Relaxed structures from a DFT study of an As vacancy near the interface of Al2O3 on cation-terminated In0.5Ga0.5As(001)

They can include metastable forms and reference structures, such as a clean host or a free molecule. Learned potentials proposed many of the starting structures, and made any amorphous part.

A periodic cell (Al58As47Ga28H2In28O98, charge +2, net moment 1 μB), relaxed in HSE06:
261
Lattice="11.849 0 0 0 11.7451 0 0.4268 0.5867 31.418" pbc="T T T"
In 0.487 0.122 0.03
In 6.525 5.631 0.005
Ga 9.101 3.144 0.077
O 7.866 10.592 0.115
Ga 2.651 3.314 0.202
In 11.439 6.626 0.264
In 6.154 0.073 0.443
Ga 2.931 9.193 0.833
Ga 8.976 9.286 0.817
As 4.402 4.745 1.514
As 7.657 1.826 1.664
As 10.272 4.729 1.652
As 7.542 7.474 1.738
As 1.688 1.682 1.811
As 1.55 7.513 1.838
As 10.557 10.798 1.863
As 4.446 10.652 2.006
In 0.06 3.235 3.086
In 5.942 3.29 3.066
Ga 9.04 0.387 3.21
Ga 3.132 6.12 3.15
Ga 8.908 6.099 3.223
In 6.028 8.986 3.258
In 0.096 9.17 3.312
Ga 3.033 0.389 3.371
As 1.707 4.661 4.596
As 7.65 10.567 4.621
As 4.481 1.833 4.727
As 10.337 1.869 4.712
As 7.549 4.649 4.69
As 4.356 7.63 4.717
As 10.319 7.61 4.666
As 1.686 10.635 4.801
In 6.061 0.278 6.115
Ga 3.029 3.254 6.123
In 0.119 6.138 6.052
In 6.014 6.18 6.122
Ga 8.982 9.111 6.113
In 11.909 0.399 6.203
Ga 8.945 3.242 6.177
Ga 3.066 9.164 6.169
As 7.606 1.752 7.649
As 4.429 4.669 7.627
As 10.351 4.752 7.607
As 1.633 7.681 7.571
As 7.588 7.668 7.601
As 4.438 10.609 7.638
As 10.336 10.583 7.609
As 1.687 1.875 7.72
Ga 3.337 6.478 8.771
Ga 8.97 6.208 9.041
Ga 3.032 0.296 9.092
Ga 8.981 0.28 9.088
In 6.056 3.251 9.127
In 6.027 9.137 9.094
In 11.906 9.128 9.094
In 11.836 3.279 9.162
As 10.353 7.599 10.542
As 1.667 10.569 10.548
As 4.443 1.744 10.553
As 10.342 1.723 10.624
As 7.671 4.715 10.552
As 4.453 7.606 10.592
As 7.643 10.543 10.581
Ga 8.972 3.214 12.047
In 11.872 6.044 12.008
Ga 2.982 9.047 11.975
In 11.93 0.225 12.08
In 6.069 0.272 12.055
In 6.094 6.131 12.058
Ga 8.974 9.033 12.051
Ga 3.293 2.927 12.321
As 4.393 10.489 13.363
As 7.615 1.799 13.515
As 4.447 4.685 13.508
As 1.651 7.547 13.459
As 10.322 10.474 13.512
As 1.603 1.767 13.563
As 10.353 4.605 13.566
As 7.649 7.59 13.582
Ga 3.085 11.964 14.811
Ga 8.993 0.28 14.915
In 5.993 9.143 14.916
Ga 3.033 6.115 14.964
In 11.813 8.937 15.038
In 5.986 3.18 15.064
Ga 9.022 6.083 15.084
In 11.918 3.241 15.181
As 1.589 10.655 16.217
As 7.457 10.764 16.322
As 4.508 1.456 16.357
As 4.507 7.554 16.374
As 10.373 1.571 16.51
As 7.656 4.552 16.538
As 1.773 4.709 16.524
As 10.4 7.427 16.687
Ga 2.913 9.036 17.431
Ga 8.769 9.108 17.507
Ga 3.079 2.893 17.663
In 6.42 6.443 17.821
In 0.425 0.476 18.038
Ga 8.88 2.803 18.036
O 1.53 8.004 18.162
In 6.103 0.382 18.329
In 0.525 6.192 18.363
O 7.38 8.166 18.381
O 1.617 2.116 18.586
O 7.859 1.484 18.938
O 4.351 3.332 18.947
H 9.648 3.727 19.017
O 2.846 10.017 19.085
O 8.772 10.156 19.113
O 3.376 6.015 19.515
O 4.356 0.702 19.595
Al 1.377 8.991 19.602
O 5.762 10.267 19.665
O 0.742 4.612 19.775
Al 4.584 4.832 19.806
O 6.072 5.83 19.787
Al 7.248 9.293 19.767
O 11.531 9.336 19.842
O 11.666 11.764 19.945
Al 1.172 2.944 20.089
Al 10.212 10.635 20.141
Al 4.066 10.791 20.155
O 11.815 6.944 20.46
Al 4.407 2.241 20.597
Al 8.039 1.47 20.771
O 11.483 2.495 20.817
O 6.302 2.203 20.899
O 2.296 8.315 20.945
Al 3.121 6.805 21.006
O 9.597 0.477 21.118
O 2.63 2.925 21.09
O 7.219 8.2 21.188
Al 0.483 5.502 21.264
Al 11.036 8.331 21.337
O 4.778 4.014 21.381
Al 6.225 6.705 21.365
O 9.612 9.514 21.393
O 8.598 3.091 21.498
Al 11.445 0.847 21.65
O 3.218 10.614 21.789
Al 10.322 3.279 21.948
Al 6.741 3.679 21.917
O 7.373 11.926 21.931
O 2.147 5.654 21.992
O 4.579 6.918 21.98
O 4.339 1.175 22.172
O 10.985 4.901 22.241
O 1.279 0.92 22.385
Al 3.095 4.077 22.445
O 6.959 5.429 22.352
O 9.929 7.38 22.464
Al 8.526 8.539 22.492
O 0.371 9.038 22.517
Al 2.187 9.243 22.467
Al 6.015 1.077 22.631
Al 9.008 11.488 22.817
Al 2.898 12.094 22.824
O 10.893 11.421 23.015
O 11.04 2.296 23.239
O 6.556 2.683 23.36
Al 10.308 6.029 23.5
O 1.633 3.742 23.606
O 2.915 8.092 23.624
O 4.187 4.751 23.696
O 8.583 9.95 23.657
Al 1.076 2.053 23.791
Al 3.837 6.555 23.807
O 7.63 7.68 23.825
Al 11.839 10.211 23.808
O 8.871 1.159 23.957
Al 7.306 5.98 24.041
O 1.827 10.324 24.049
O 8.977 5.172 24.239
O 6.206 0.456 24.389
O 2.827 1.281 24.357
O 11.786 6.356 24.438
Al 7.367 1.771 24.608
Al 1.216 5.106 24.727
O 5.31 6.803 24.737
Al 10.34 1.681 24.908
Al 8.205 8.935 25.091
Al 2.435 8.973 25.084
O 12.117 1.461 25.234
Al 5.064 4.663 25.244
O 6.826 4.78 25.243
O 2.664 5.937 25.249
O 11.056 9.552 25.233
O 6.385 9.545 25.399
O 9.503 7.559 25.541
Al 8.563 4.141 25.711
Al 11.435 7.769 25.698
O 10.265 3.361 25.779
Al 3.719 1.472 25.883
Al 5.426 8.157 25.892
Al 6.107 11.223 25.869
O 4.644 3.039 25.969
O 7.864 2.519 26.069
O 1.278 8.314 26.202
O 3.758 8.761 26.204
O 9.779 0.502 26.282
O 1.061 4.314 26.309
O 4.608 11.824 26.55
O 8.626 9.696 26.685
Al 10.317 10.506 26.691
Al 0.761 1.059 26.841
O 4.557 5.368 26.909
Al 2.644 5.114 27.016
Al 9.402 6.655 27.048
O 2.417 1.496 27.121
Al 11.444 3.676 27.083
O 11.165 6.58 27.051
O 6.597 7.476 27.086
O 12.119 11.186 27.056
O 6.973 12.056 27.218
O 8.75 5.045 27.253
Al 8.487 1.279 27.369
Al 2.627 8.105 27.585
Al 4.876 3.678 27.733
O 11.581 2.086 27.876
O 1.947 6.463 27.98
Al 7.663 8.836 28.027
Al 5.621 6.338 28.124
O 3.123 3.822 28.209
O 10.849 9.463 28.21
Al 5.432 12.138 28.35
Al 12.137 6.218 28.44
O 4.191 7.577 28.398
O 4.932 2.115 28.481
O 8.834 2.672 28.541
O 6.291 4.621 28.473
O 8.891 7.466 28.463
O 6.105 9.711 28.459
Al 12.234 10.431 28.61
Al 3.101 1.97 28.746
Al 8.033 4.222 28.712
O 11.766 4.509 28.679
O 1.981 9.541 28.677
O 9.242 12.06 28.828
O 3.733 11.919 29.14
Al 10.56 1.429 29.214
Al 10.018 8.48 29.448
Al 5.216 8.571 29.422
O 8.47 9.503 29.516
O 11.468 7.194 29.681
Al 3.048 10.486 29.74
O 11.766 11.79 29.712
O 6.186 7.109 29.755
Al 8.067 11.154 29.763
O 6.524 12.046 29.835
O 1.749 2.153 29.927
Al 0.644 3.545 30.002
O 8.322 4.75 30.44
O 10.896 2.693 30.565
O 4.195 9.39 30.575
H 4.168 3.292 30.683
O 1.48 4.656 31.068
O 10.466 8.803 31.181
O 2.162 10.798 31.231

A periodic cell (Al58As47Ga28H2In28O98, charge +1), relaxed in HSE06:
261
Lattice="11.849 0 0 0 11.7451 0 0.4268 0.5867 31.418" pbc="T T T"
In 6.514 5.644 0.024
In 0.492 0.124 0.058
Ga 9.094 3.153 0.086
O 7.869 10.601 0.126
Ga 2.659 3.324 0.235
In 11.427 6.645 0.281
In 6.154 0.081 0.461
Ga 2.93 9.197 0.848
Ga 8.975 9.294 0.84
As 4.401 4.756 1.542
As 7.655 1.839 1.679
As 10.27 4.736 1.662
As 1.685 1.693 1.833
As 7.539 7.484 1.754
As 1.54 7.53 1.861
As 10.557 10.804 1.884
As 4.441 10.661 2.019
In 0.058 3.248 3.119
In 5.946 3.303 3.107
Ga 9.046 0.403 3.235
Ga 3.115 6.127 3.182
Ga 8.908 6.109 3.246
In 6.025 8.999 3.28
Ga 3.029 0.396 3.4
In 0.099 9.192 3.358
As 1.7 4.67 4.633
As 7.649 10.582 4.633
As 10.339 1.88 4.74
As 7.564 4.657 4.721
As 4.349 7.642 4.732
As 10.32 7.616 4.688
As 4.468 1.845 4.755
As 1.673 10.673 4.848
In 6.06 0.292 6.137
In 0.085 6.121 6.105
In 6.014 6.193 6.14
Ga 8.983 9.127 6.131
Ga 3.002 3.244 6.179
Ga 8.977 3.265 6.233
Ga 3.056 9.178 6.191
In 11.921 0.464 6.289
As 4.433 4.675 7.638
As 1.624 7.688 7.581
As 7.589 7.682 7.609
As 10.341 10.593 7.625
As 7.61 1.76 7.663
As 10.396 4.706 7.693
As 4.427 10.628 7.651
As 1.63 1.975 7.834
Ga 3.336 6.485 8.775
Ga 8.998 6.225 9.035
Ga 3.003 0.328 9.092
Ga 9.012 0.314 9.11
In 6.064 3.261 9.147
In 11.882 9.113 9.126
In 6.033 9.16 9.099
In 0.19 3.601 9.504
As 1.666 10.565 10.549
As 4.447 1.738 10.556
As 10.396 1.783 10.573
As 7.695 4.714 10.554
As 10.389 7.544 10.586
As 4.464 7.615 10.586
As 7.669 10.544 10.579
In 0.187 5.741 11.7
In 11.903 0.238 12.046
In 6.096 6.117 12.04
Ga 2.954 9.009 11.977
Ga 8.994 9.002 12.036
In 6.069 0.25 12.052
Ga 9.006 3.192 12.05
Ga 3.275 2.921 12.307
As 1.591 7.429 13.347
As 4.38 10.464 13.351
As 7.619 1.781 13.505
As 10.398 4.644 13.502
As 4.449 4.668 13.495
As 10.325 10.462 13.495
As 1.6 1.744 13.557
As 7.647 7.577 13.571
Ga 3.076 11.938 14.801
Ga 3.01 6.107 14.914
In 5.985 9.122 14.899
Ga 8.993 12.005 14.9
In 5.988 3.161 15.043
Ga 9.044 6.059 15.036
In 11.823 8.87 14.952
In 11.897 3.245 15.133
As 1.57 10.61 16.184
As 4.501 1.442 16.344
As 7.455 10.742 16.309
As 4.493 7.531 16.352
As 10.371 1.566 16.49
As 7.665 4.539 16.511
As 1.769 4.69 16.496
As 10.403 7.412 16.657
Ga 2.905 9.017 17.412
Ga 8.771 9.085 17.487
Ga 3.071 2.884 17.645
In 6.418 6.424 17.791
In 0.42 0.461 18.003
Ga 8.874 2.792 18.012
O 1.533 7.98 18.162
In 6.1 0.369 18.299
In 0.512 6.173 18.324
O 7.382 8.143 18.368
O 1.617 2.096 18.578
O 7.852 1.474 18.928
O 4.342 3.319 18.941
H 9.639 3.703 19.011
O 2.843 10.002 19.072
O 8.773 10.134 19.102
O 3.379 6.006 19.51
O 4.362 0.689 19.595
Al 1.379 8.974 19.591
Al 7.245 9.274 19.746
O 5.758 10.246 19.657
O 0.738 4.601 19.759
Al 4.585 4.822 19.792
O 6.074 5.818 19.773
O 11.536 9.329 19.842
O 11.659 11.757 19.922
Al 1.172 2.934 20.073
Al 10.211 10.621 20.125
Al 4.064 10.776 20.14
O 11.813 6.938 20.454
Al 4.405 2.233 20.584
Al 8.037 1.464 20.756
O 11.488 2.485 20.818
O 6.302 2.201 20.895
O 2.297 8.309 20.942
Al 3.121 6.797 20.996
O 9.596 0.469 21.107
O 2.626 2.918 21.084
Al 0.483 5.494 21.245
O 7.221 8.189 21.178
Al 6.224 6.695 21.348
Al 11.038 8.323 21.331
O 4.775 4.01 21.374
O 9.615 9.507 21.388
O 8.599 3.083 21.493
Al 11.449 0.828 21.622
O 3.216 10.611 21.783
Al 10.325 3.27 21.944
Al 6.742 3.675 21.909
O 7.374 11.927 21.928
O 2.145 5.646 21.983
O 4.579 6.914 21.973
O 4.339 1.177 22.171
O 10.987 4.894 22.231
O 6.96 5.426 22.345
O 1.276 0.914 22.379
Al 3.095 4.072 22.436
O 9.928 7.374 22.462
Al 8.526 8.535 22.484
O 0.37 9.029 22.517
Al 2.186 9.239 22.46
Al 6.015 1.078 22.624
Al 9.012 11.486 22.806
Al 2.898 12.094 22.816
O 10.896 11.417 23.001
O 11.038 2.307 23.25
O 6.559 2.683 23.355
Al 10.311 6.019 23.489
O 1.635 3.737 23.605
O 2.915 8.09 23.62
O 8.584 9.948 23.649
O 4.185 4.751 23.69
Al 1.065 2.05 23.784
Al 3.837 6.554 23.797
O 7.63 7.68 23.823
Al 11.837 10.208 23.802
O 8.879 1.151 23.955
Al 7.308 5.978 24.033
O 1.824 10.319 24.046
O 8.978 5.171 24.237
O 6.21 0.456 24.387
O 2.825 1.275 24.354
O 11.78 6.35 24.44
Al 7.374 1.769 24.599
Al 1.214 5.101 24.724
O 5.304 6.806 24.734
Al 10.338 1.688 24.914
Al 8.204 8.937 25.086
Al 2.431 8.968 25.08
O 12.116 1.459 25.234
Al 5.06 4.669 25.243
O 6.823 4.785 25.239
O 2.66 5.935 25.244
O 11.055 9.556 25.232
O 6.383 9.548 25.397
O 9.5 7.565 25.546
Al 8.559 4.146 25.716
Al 11.429 7.768 25.698
O 10.264 3.367 25.791
Al 3.717 1.474 25.881
Al 5.423 8.159 25.889
Al 6.111 11.229 25.871
O 4.638 3.044 25.968
O 7.866 2.52 26.057
O 1.274 8.314 26.201
O 3.754 8.759 26.203
O 9.777 0.508 26.29
O 1.057 4.315 26.31
O 4.61 11.83 26.549
O 8.622 9.704 26.68
Al 10.315 10.511 26.691
Al 0.762 1.062 26.84
O 4.551 5.374 26.908
Al 2.638 5.118 27.015
O 2.417 1.498 27.121
Al 11.444 3.679 27.094
O 11.159 6.584 27.058
Al 9.396 6.665 27.055
O 6.589 7.482 27.088
O 12.12 11.189 27.06
O 6.977 12.061 27.224
O 8.736 5.058 27.254
Al 8.486 1.295 27.378
Al 2.624 8.108 27.587
Al 4.869 3.683 27.734
O 11.579 2.085 27.878
O 1.942 6.467 27.98
Al 7.655 8.851 28.026
Al 5.612 6.347 28.129
O 3.118 3.825 28.207
O 10.846 9.47 28.211
O 4.185 7.581 28.404
Al 5.435 12.141 28.357
O 4.929 2.119 28.481
O 8.796 2.69 28.535
O 6.277 4.633 28.477
Al 12.132 6.224 28.451
O 8.884 7.48 28.466
O 6.091 9.717 28.454
Al 12.236 10.43 28.613
Al 8.017 4.239 28.72
O 11.771 4.513 28.688
O 1.983 9.543 28.68
Al 3.099 1.972 28.75
O 9.25 12.082 28.843
O 3.734 11.921 29.141
Al 10.593 1.414 29.233
Al 5.212 8.577 29.427
Al 10.01 8.493 29.453
O 8.464 9.523 29.507
O 11.465 7.205 29.689
Al 3.048 10.49 29.75
O 11.779 11.784 29.723
O 6.183 7.118 29.76
Al 8.074 11.173 29.777
O 6.525 12.052 29.845
O 1.744 2.15 29.927
Al 0.65 3.549 30.016
O 8.316 4.763 30.445
O 10.897 2.696 30.566
O 4.194 9.394 30.582
H 4.161 3.29 30.704
O 1.491 4.658 31.076
O 10.454 8.818 31.184
O 2.164 10.802 31.238

A periodic cell (Al58As47Ga28H2In28O98, charge -2, net moment 1 μB), relaxed in HSE06:
261
Lattice="11.849 0 0 0 11.7451 0 0.4268 0.5867 31.418" pbc="T T T"
In 0.498 0.126 0.119
Ga 9.067 3.16 0.094
In 6.492 5.674 0.056
O 7.866 10.61 0.137
Ga 2.663 3.359 0.263
In 11.395 6.645 0.301
In 6.138 0.079 0.484
Ga 2.924 9.199 0.875
Ga 8.961 9.297 0.871
As 4.382 4.775 1.551
As 7.635 1.847 1.681
As 10.239 4.733 1.676
As 1.674 1.733 1.848
As 7.519 7.499 1.777
As 1.529 7.521 1.855
As 10.548 10.801 1.9
As 4.426 10.668 2.042
In 5.925 3.314 3.136
In 11.888 3.267 3.177
Ga 3.089 6.127 3.231
Ga 9.028 0.405 3.254
Ga 8.871 6.107 3.289
In 6.001 8.999 3.334
Ga 3.008 0.421 3.426
In 0.089 9.174 3.38
As 7.635 10.587 4.649
As 1.685 4.677 4.677
As 10.309 7.6 4.696
As 4.453 1.861 4.775
As 10.307 1.876 4.753
As 7.493 4.684 4.753
As 4.334 7.633 4.763
As 1.668 10.664 4.83
In 6.041 0.299 6.175
Ga 8.921 3.273 6.238
In 0.1 6.171 6.185
Ga 8.964 9.106 6.157
Ga 3.021 9.169 6.229
In 11.896 0.417 6.286
Ga 3.033 3.284 6.263
In 5.916 6.161 6.279
As 1.657 7.708 7.617
As 7.597 7.656 7.633
As 10.304 10.581 7.637
As 7.571 1.778 7.694
As 10.354 4.693 7.662
As 4.428 10.611 7.663
As 1.633 1.894 7.786
As 4.28 4.772 7.792
Ga 3.025 0.319 9.136
Ga 8.954 0.276 9.136
Ga 9.027 6.211 9.104
In 6.034 9.133 9.127
In 11.844 9.061 9.126
In 5.95 3.265 9.157
Ga 2.828 6.267 9.3
In 11.926 3.392 9.405
As 1.668 10.52 10.546
As 10.329 1.694 10.608
As 4.341 1.804 10.628
As 7.659 4.689 10.552
As 10.545 7.382 10.649
As 4.492 7.625 10.558
As 7.657 10.515 10.605
In 1.043 5.487 11.227
In 6.044 0.306 12.024
In 6.064 6.13 12.042
Ga 9.066 8.909 11.987
Ga 3.022 8.986 11.983
Ga 2.857 3.279 12.077
Ga 9.07 3.267 12.072
In 11.945 11.965 12.063
As 10.589 4.78 13.326
As 1.637 7.372 13.299
As 4.415 10.476 13.355
As 7.663 1.784 13.481
As 4.457 4.613 13.476
As 10.344 10.415 13.473
As 1.642 1.729 13.555
As 7.692 7.532 13.565
Ga 3.083 11.928 14.781
Ga 9.124 5.958 14.948
Ga 3.084 6.103 14.861
In 11.86 8.803 14.886
In 6.02 9.089 14.855
Ga 9.016 11.977 14.862
In 6.002 3.143 14.991
In 11.865 3.237 15.003
As 1.582 10.57 16.165
As 4.511 1.438 16.334
As 7.483 10.708 16.292
As 1.79 4.648 16.414
As 4.523 7.524 16.354
As 10.38 1.569 16.455
As 7.694 4.499 16.487
As 10.414 7.372 16.622
Ga 2.913 8.993 17.401
Ga 8.794 9.049 17.463
Ga 3.074 2.886 17.61
In 6.452 6.392 17.749
In 0.429 0.459 17.942
Ga 8.88 2.778 17.971
In 6.104 0.36 18.236
In 0.523 6.124 18.194
O 1.563 7.93 18.176
O 7.413 8.106 18.37
O 1.631 2.085 18.579
O 7.848 1.462 18.921
O 4.337 3.309 18.947
H 9.652 3.635 19.019
O 2.837 9.977 19.082
O 8.783 10.107 19.101
O 3.404 6.003 19.517
O 4.379 0.671 19.611
Al 1.379 8.927 19.587
O 0.738 4.613 19.737
Al 7.246 9.256 19.715
O 5.751 10.206 19.66
Al 4.606 4.818 19.775
O 6.097 5.806 19.771
O 11.547 9.334 19.852
O 11.658 11.759 19.89
Al 1.181 2.946 20.048
Al 10.218 10.613 20.096
Al 4.068 10.756 20.123
O 11.84 6.973 20.49
Al 4.405 2.231 20.559
Al 8.044 1.467 20.73
O 11.512 2.486 20.837
O 6.308 2.203 20.897
Al 3.135 6.8 20.989
O 2.315 8.312 20.96
O 9.607 0.476 21.095
O 2.624 2.926 21.082
Al 0.496 5.511 21.214
O 7.236 8.189 21.175
Al 6.233 6.695 21.329
Al 11.051 8.337 21.342
O 4.786 4.017 21.372
O 9.632 9.533 21.407
O 8.608 3.085 21.492
Al 11.47 0.803 21.562
O 3.224 10.627 21.794
Al 10.336 3.271 21.941
Al 6.747 3.683 21.893
O 7.388 11.938 21.924
O 2.157 5.651 21.982
O 4.593 6.925 21.976
O 4.342 1.21 22.177
O 10.998 4.904 22.21
O 6.975 5.433 22.34
O 1.273 0.921 22.378
Al 3.106 4.077 22.423
O 9.927 7.388 22.472
Al 8.527 8.547 22.477
O 0.379 9.044 22.533
Al 2.194 9.255 22.462
Al 6.025 1.1 22.597
Al 9.029 11.488 22.782
Al 2.906 12.122 22.805
O 10.913 11.439 22.989
O 11.037 2.368 23.293
O 6.574 2.698 23.347
Al 10.327 6.016 23.467
O 1.644 3.743 23.607
O 2.918 8.105 23.628
O 8.583 9.959 23.647
O 4.188 4.766 23.687
Al 1.043 2.065 23.772
Al 3.836 6.566 23.779
O 7.627 7.689 23.826
Al 11.844 10.23 23.805
O 8.898 1.142 23.95
Al 7.34 5.98 24.018
O 1.823 10.33 24.065
O 8.997 5.178 24.239
O 6.218 0.468 24.375
O 2.824 1.287 24.354
O 11.777 6.355 24.444
Al 7.393 1.77 24.571
Al 1.214 5.103 24.718
O 5.28 6.82 24.747
Al 10.337 1.708 24.923
Al 2.424 8.975 25.086
Al 8.199 8.951 25.081
O 12.115 1.459 25.235
Al 5.059 4.714 25.244
O 6.826 4.815 25.237
O 2.652 5.943 25.242
O 11.052 9.575 25.232
O 6.374 9.565 25.393
O 9.494 7.587 25.556
Al 8.557 4.161 25.729
Al 11.42 7.777 25.699
O 10.26 3.381 25.823
Al 3.72 1.499 25.875
Al 5.413 8.176 25.89
Al 6.115 11.253 25.865
O 7.872 2.529 26.024
O 4.633 3.078 25.965
O 1.264 8.323 26.206
O 3.744 8.773 26.214
O 9.776 0.526 26.305
O 1.053 4.322 26.309
O 4.615 11.854 26.539
O 8.613 9.726 26.672
Al 10.311 10.527 26.689
Al 0.77 1.067 26.837
O 4.537 5.402 26.911
Al 2.63 5.132 27.012
O 2.42 1.513 27.118
Al 11.452 3.683 27.11
O 11.151 6.595 27.065
Al 9.387 6.687 27.064
O 6.574 7.504 27.091
O 12.126 11.196 27.065
O 6.982 12.075 27.225
O 8.709 5.092 27.258
Al 8.48 1.332 27.39
Al 2.62 8.119 27.597
Al 4.856 3.704 27.734
O 11.58 2.08 27.88
O 1.93 6.479 27.978
Al 7.64 8.885 28.022
Al 5.595 6.376 28.142
O 3.108 3.84 28.202
O 10.84 9.484 28.207
O 4.172 7.596 28.421
O 6.065 9.737 28.437
Al 5.44 12.154 28.362
O 4.922 2.134 28.469
O 8.678 2.728 28.513
O 6.241 4.669 28.49
Al 12.123 6.235 28.463
O 8.87 7.511 28.466
Al 0.397 10.422 28.611
Al 7.976 4.282 28.734
O 11.77 4.519 28.693
O 1.99 9.55 28.687
Al 3.093 1.986 28.757
O 9.271 12.136 28.871
O 3.733 11.931 29.137
Al 10.676 1.369 29.267
Al 5.207 8.6 29.434
Al 9.996 8.518 29.458
O 8.458 9.572 29.481
O 11.454 7.225 29.69
O 11.818 11.757 29.74
O 6.184 7.149 29.763
Al 3.049 10.507 29.768
Al 8.09 11.219 29.797
O 6.525 12.066 29.847
O 1.723 2.148 29.911
Al 0.648 3.557 30.035
O 8.302 4.797 30.449
O 10.893 2.694 30.554
O 4.196 9.414 30.591
H 4.116 3.287 30.693
O 1.494 4.679 31.062
O 10.425 8.83 31.182
O 2.169 10.814 31.251
